{"compound": "NiCoSe4", "space_group": "#10", "method": "r2SCAN+rVV10", "maximum ρλ over the transport axes [×10⁻¹⁶ Ω m²]": 34.3}
{"compound": "Y3Mg2AgAu2In", "space_group": "#38", "method": "r²SCAN", "maximum ρλ over the transport axes [×10⁻¹⁶ Ω m²]": 32.4}